Simulation summary

compound & system & functional & remark & result \\
\hline
amorphous Al$_2$O$_3$ with 7.2 F/nm² & ligand transfer F* + Ga(NMe2)3 → NMe2* + GaF(NMe2)2, which hands NMe2 to a top Al atom (originally bonded to 2 O and 2 F), A = 1.11 nm² per surface cell & r²SCAN+rVV10 & one patch of a glass that a learned potential made; the surface is metastable, as it has a lower form & QTAIM charge of the reacting Al atom in the transition state 2.57 e; QTAIM charge of the reacting F atom in the transition state -0.85 e; QTAIM charge of the reacting Ga atom in the transition state 1.79 e; QTAIM charge of the reacting N atom in the transition state -1.47 e \\
(Mg, Nb) co-doped BaTiO$_3$ perovskite (1 Mg and 2 Nb on Ti sites per 8 f.u.) & stress-free monoclinic Cm phase, most stable ordering found, pseudocubic frame with a ≤ b ≤ c & r²SCAN+rVV10 & not checked against measurements; the cell is polar, so this may be a frozen ferroelectric's response; includes local shifts around the defects & ionic polarisation (point-charge model, formal valences) 16.9 μC cm⁻² \\